Computed values

r2SCAN meta-GGA run on hexagonal Zr7Co3 (#186) finished: average Bader charge of Zr = 0.91 e, average Bader charge of Co = -2.11 e
r2SCAN meta-GGA run on Fe2AuAl3 (P4/mmm) finished: average Bader charge of Fe = -1.80 e, average Bader charge of Au = -1.49 e, average Bader charge of Al = 1.70 e
r2SCAN meta-GGA run on tetragonal ScZrFeNi (#99) finished: average Bader charge of Sc = 1.44 e, average Bader charge of Zr = 1.28 e, average Bader charge of Fe = -1.33 e, average Bader charge of Ni = -1.39 e
r2SCAN meta-GGA run on tetragonal SrBi2Ta2O9 finished: average Bader charge of Sr = 1.64 e, average Bader charge of Bi = 1.99 e, average Bader charge of Ta = 3.02 e, average Bader charge of O = -1.30 e